First-principles data

Sc₃Cu₂Zn [No. 123], +1% uniaxial strain along [110], other dimensions held; PBEsol (remark: without LO-TO splitting); top zone-centre optical mode 235 cm⁻¹
InGaAs₂ [No. 160]; r2SCAN; volume 25.6 Å³/atom